DFT results

Crystal	System	Functional	Remark	Mean N-Nb ICOHP (added N bonded to 6 Nb, with at least one of those over 0.6 Å above it) [eV]	Mean N-Nb bond order ICOBI (added N bonded to 6 Nb, with at least one of those over 0.6 Å above it)
clean Nb(110) surface after uptake of 9.8 N atoms/nm²	surface unit cell of 0.92 nm²	r2SCAN+rVV10	a rebuilt layer, which a real surface needn't reach; from a provisional projection	-3.46	0.47